{"formula": "wurtzite aluminum nitride", "sg": "P6_3mc, hexagonal", "case": "nearest-neighbor C_{N}–Si_{Al} pair, charge +1, spin 1/2, about Cs symmetry, nucleus: Al with 4 N at 1.88 to 1.94 Å, 2.95 Å from the atom with the most spin", "xc": "r2SCAN on HSE06 geometries", "remark": "the sign means little, as η is near 1", "²⁷Al C_Q [MHz]": 3.40}